Y2ScSnC in P4/mmm by r²SCAN -> permittivity at 633 nm (ε1) 7.1, permittivity at 633 nm (ε2) 16